Simulation summary

clean Mo(110) vs. amorphous SiO2 with 4.1 OH/nm², initial uptake of HfCl4 after the inhibitor 3-hexyne (100 Pa; a layer with a one-molecule gap in each cell wherever it stays), precursor at 10 Pa by transition-state theory on optB88-vdW//r2SCAN+rVV10 (no better than guessing on published processes) (remark: r2SCAN+rVV10 missed its lab check on sticking probabilities; first steps on ideal surfaces, not a film's selectivity; one patch of a glass that a learned potential made; the limits are for a further step that takes 1 s or no time; the slab has a lower form; this approach missed its lab check on selectivity; uptake on Mo(110) is rough) -> lower bound on log10 of the ratio of uptake rates, Mo(110) to SiO2, at 350 °C -4.0, upper limit of the common logarithm of the uptake rate on Mo(110) divided by that on SiO2, 350 °C -3.0
ordinary-density a-SiO2 constructed with a bond-switching algorithm, one Ar atom, at one cell's lowest site, centred 3.22 Å from the nearest atom of the undisturbed glass, closest contact Ar to O 3.24 Å by PBE0-D3(BJ) on r2SCAN+rVV10 geometries (remark: not checked against measurements; the glass is a bond-switching model) -> gas insertion energy E_ins (w.r.t. the free gas, negative for binding) -0.23 eV
H⁺ fragment ion production via e⁻ + AsH2Br → AsHBr + H⁺ + 2e⁻ in the gas phase by r2SCAN-D4//ωB97X-D3(BJ) (remark: not checked against measurements) -> 0 K thermochemical threshold energy 16.45 eV
silicon carbodiimide nitride (Si2CN4) (Aea2), point defect Gd_Si by HSE (remark: the host's gap may be too narrow; not checked against measurements; 4f levels left out) -> acceptor ionization energy (0/1-) 0.87 eV, acceptor level (0/1-) below Ec 4.94 eV
copper dialuminide (CuAl2) (I4/mcm), one B atom captured by the Cu monovacancy, B next to 2 Cu and 8 Al, including the vacancy's formation, B taken from α-rhombohedral B, removed Cu referred to the pure element by r²SCAN (remark: not checked against measurements) -> heat of solution without zero-point correction 1.62 eV
VSi2 (P6222), Co on Si's site by GGA-PBEsol (remark: not checked against measurements; it's magnetic in only some functionals) -> ΔEf relative to the most stable Co site (V-rich limit set by E_f = 0 for a native defect) 0.00 eV, ΔEf relative to the most stable Co site (Si-rich limit set by E_f = 0 for a native defect) 4.22 eV, formation energy above that of the most favorable Co site, for chemical potentials at the middle of their allowed range 1.56 eV
Ir(100) with subsurface interstitial H, 1.7 H atoms/nm², most stable site up to 2.15 Å deep by rev-vdW-DF2 (remark: this method missed its lab check on pure metals; the real surface reconstructs, unlike this one; reference state: not fully relaxed) -> energy with respect to surface-adsorbed H 1.75 eV
an isolated pair of neutral C and Ru atoms, lowest electronic state found, head-on collision, by centre-of-mass energy by scalar-relativistic MP2 (remark: not checked against measurements; far from CCSD(T), as second order isn't enough) -> minimum interatomic separation R_min in a collision at 1 eV 1.202 Å
adsorbed AlFI on Al/Ni-terminated NiAl(110) by RPBE//rev-vdW-DF2 (remark: the same calculation in rev-vdW-DF2 missed its lab check) -> formation energy (reference phases: Al(s), HF(g), HI(g), H2(g)) -3.04 eV
corundum (aluminum(III) oxide), V_O-C_O associate, charge +2 by r²SCAN (remark: such values missed their lab check) -> initial-state ΔEB(O 1s) w.r.t. perfect crystal (one atom at r = 3.5 Å from defect center, higher-valued of 2 site types at this r) 1.16 eV, O 1s initial-state CLS (binding-energy scale, perfect-crystal reference) of one atom at a distance of 3.8 Å from the defect centre 1.14 eV
tetragonal P42/nmc HfO2 with Sc substituting 12.5% of the cation sites and charge-compensating vacancies on 3.12% of the O sites, clamped to the polar phase's (111) plane at 0% biaxial strain, in its own lowest orientation, one quasi-random Hf28Sc4O62 cell by r²SCAN (remark: not checked against measurements; the tetragonal cell is distorted, and is tetragonal only on average) -> shortest lattice parameter of the pseudocubic cell 5.074 Å, median of the three pseudocubic lattice parameters 5.080 Å, longest pseudocubic lattice parameter 5.168 Å
low-density amorphous InGaZnO4 (5.24 g/cm³), In atom (neighbours O at 2.04, 2.11, 2.13, 2.27 and 2.35 Å; nearest metal Zn at 2.83 Å; 4.79 Å from the defect) at an O vacancy (charge +1; the missing O was bonded to 2 Ga and 2 Zn; nearest metals Ga at 1.7 Å, Zn at 2.1 Å, Zn at 2.3 Å, Ga at 2.6 Å and Zn at 3.5 Å) by r²SCAN (remark: not checked against measurements; a learned potential made the glass; the structure isn't a minimum in HSE06; this method's Ga and In couplings were 30 to 70% too small in two measured radicals; the isotropic part lacks core polarization; this form is never the stable one in HSE06) -> A_iso(¹¹⁵In) 96.3 MHz, smallest-magnitude principal value of the ¹¹⁵In hyperfine tensor 94.9 MHz, principal value of A(¹¹⁵In) with the second-largest magnitude 95.0 MHz, largest-magnitude principal value of the ¹¹⁵In hyperfine tensor 99.0 MHz
O dangling bond (back-bonded to two Al atoms) with added H near the amorphous Al2O3/monolayer MoS2 interface, 1.2 Å into the amorphous Al2O3 from interface 1 by HSE06+D3(BJ) (remark: one site in one model; the defect moves or rebonds away from this site; includes a wider rearrangement of the stack; its depth differs with its charge; a lower structure may be missing; not checked against measurements) -> binding energy (positive if bound) relative to interstitial H 6.5 Å into the amorphous Al2O3 (Fermi level at the VBM of monolayer MoS2) 0.09 eV
amorphous In-Ga-Zn oxide (In:Ga:Zn = 5:1:3), O atom (bonded to 3 In and 1 Zn; 2.77 Å from the defect) (the 3rd highest in coupling of 3 such) at interstitial H (charge -1; as H on metal; nearest metals In at 2.0 Å, In at 2.0 Å, Zn at 2.4 Å, Zn at 2.8 Å and In at 3.6 Å) by LAK on r2SCAN geometries (remark: such values missed their lab check; a learned potential made the glass; usually not the lowest form at this charge) -> ¹⁷O quadrupolar coupling constant C_Q -2.37 MHz
clean Ag(111), ordered monolayer of the phosphonic acid C8H19O3P (R-PO(OH)2 → RPO3H* + ½ H2, R = octyl) by r2SCAN+rVV10 on rev-vdW-DF2 geometries (remark: not checked against measurements; a small difference, which magnifies errors) -> energy change per molecule added on taking the packing density from 3.47 to 3.97 per nm² (negative if energy is released) -2.5 eV, energy change per molecule added on taking the packing density from 3.97 to 4.63 per nm² (negative if energy is released) -1.6 eV
reaction cyclo[CH2CH2CH2CHCHCH]* → chd* + H* on Al-terminated γ-TiAl(110), chd: 1,3-cyclohexadiene by rev-vdW-DF2 (remark: not checked against measurements) -> ΔE_rxn (species adsorbed separately) 0.28 eV
one Ga atom on free-standing monolayer 1H-MoS2 with a 21.8° tilt boundary of pentagons and heptagons, with Mo-Mo bonds, where it lands by r2SCAN+rVV10 (remark: the spin state depends on the k-mesh) -> Hirshfeld spin population of Ga, N↑ − N↓ 0.00 μ_B, total magnetic moment 3 μ_B
Au atom inserted into amorphous Ti42C17N41, relaxed from the largest voids, mean over sites by r²SCAN (remark: this method missed its lab check; a learned potential made the glass; other atoms move most in some hops; single hops understate the barrier to diffusion) -> lowest single-hop migration barrier 1.09 eV, solution energy at the saddle point of the lowest-barrier hop, relative to bulk Au 2.44 eV
amorphous In-Ga-Zn oxide (In:Ga:Zn = 3:1:1), O atom (neighbours In at 2.04 Å (which has 5 O), In at 2.11 Å (5 O), In at 2.15 Å (6 O); 2.53 Å from the defect) at an O vacancy holding two H (charge 0; as two H on metals; the missing O was bonded to 3 In and 1 Ga; nearest metals Ga at 1.8 Å, In at 2.3 Å, In at 2.7 Å, In at 2.7 Å and In at 3.4 Å) by LAK on r2SCAN geometries (remark: such values missed their lab check; a learned potential made the glass) -> ¹⁷O quadrupolar coupling constant C_Q 5.36 MHz, EFG asymmetry parameter η 0.37
amorphous In-Zn oxide (In:Zn = 1:1), O atom (bonded to 2 In and 1 Zn; 3.63 Å from the defect) at an O vacancy holding one H (charge -1; as H on metal; the missing O was bonded to 2 In and 1 Zn; nearest metals In at 1.9 Å, Zn at 2.1 Å, In at 2.2 Å, In at 3.2 Å and Zn at 3.6 Å) by LAK on r2SCAN geometries (remark: such values missed their lab check; a learned potential made the glass; the structure isn't a minimum in HSE06; it may ionize in a larger cell; metals trap two of the electrons, and in HSE06 such forms are almost never as stable as charge +1) -> ¹⁷O quadrupolar coupling constant C_Q -3.66 MHz
bare Mo(110), reaction Mo(MeCp)(CO)2(NO) → O* + C8H7MoNO2* (Mo(MeCp)(CO)2(NO) = dicarbonyl(methylcyclopentadienyl)(nitrosyl)molybdenum) at a full inhibitor layer of (dimethylamino)trimethylsilane (bound by SiMe3(NMe2) → SiC5H14N* + ½ H2; 2.0 per nm²), 1.54 nm² cell by r2SCAN+rVV10 (remark: not checked against measurements; the inhibitors move aside, over an unknown barrier; the top may be a constrained point on the way into the layer) -> ETS − E(separated reactants) -0.26 eV, shift of the transition-state energy by the inhibitor, inhibited less uninhibited surface, each at its best site 6.52 eV
gaseous PN, name: phosphorus mononitride by ωB97M-V//ωB97X-D3(BJ) -> contribution of phosphorus 3p atomic orbitals to the molecular orbital holding the excess electron in the relaxed anion 54 %, contribution of nitrogen 2p atomic orbitals to the molecular orbital holding the excess electron in the relaxed anion 35 %, proportion of the added electron's orbital lying outside the occupied shells of the free atoms at the optimized anion geometry 11 %, RMS radius of the excess-electron orbital in the relaxed anion 2.0 Å
HCl adsorbed on an amorphous HfO2 surface carrying 6.7 F per nm², coverage 0.84 per nm², intact by RPA+rSE@PBEsol//r2SCAN+rVV10 (remark: not checked against measurements; one small patch, and a learned potential made the glass; the surface is metastable, as it has a lower form; at best metastable, as a reacted form is lower in r2SCAN+rVV10) -> adsorption energy, negative when adsorption is favourable -0.60 eV
O vacancy with added H and F near the a-SiO2/a-InGaZnO4 interface (model 2), 0.5 Å into the amorphous InGaZnO4 from interface 1 by HISS (remark: one site in one model; includes a wider rearrangement of the stack; a lower structure may be missing; not checked against measurements) -> ΔE_pass vs. gas-phase H2 and F2 molecules, negative if exothermic, EF at the mid-gap of a-InGaZnO4 -5.46 eV, passivation reaction energy (negative if exothermic) from HF (Fermi level at mid-gap of amorphous InGaZnO4) -2.41 eV